DFT results

Q: What does optB88-vdW//rev-vdW-DF2 give for the reaction Ru(acac)2(CO)2(g) + 1/3 CH3CH(CH3)OH(g) → Ru(s) + Hacac(g) + 1/3 CH3C(CH3)O(g) + 10/3 CH2CO(g) + 1/3 CO2(g) (Hacac: acetylacetone (enol), acac: acetylacetonate) (remark: this method missed its lab check, putting depositions too far uphill)?
A: The electronic reaction energy is 4.90 eV, the reaction free energy with each gas at 1 bar (200 °C) is 1.50 eV, the reaction free energy with each gas at 1 bar (300 °C) is 0.88 eV and the reaction free energy with each gas at 1 bar (400 °C) is 0.26 eV.

Q: What does optB88-vdW//rev-vdW-DF2 give for the reaction Mo(acac)3(g) + 3/2 SiH(CH3)3(g) → Mo(s) + 3 CH3CHCHC(CH3)O(g) + 3/2 SiH2(CH3)2(g) + 3/2 CO2(g) (acac: acetylacetonate) (remark: this method missed its lab check, putting depositions too far uphill)?
A: The electronic reaction energy is 3.57 eV, the reaction free energy with each gas at 1 bar (200 °C) is 0.46 eV, the reaction free energy with each gas at 1 bar (300 °C) is -0.14 eV and the reaction free energy with each gas at 1 bar (400 °C) is -0.72 eV.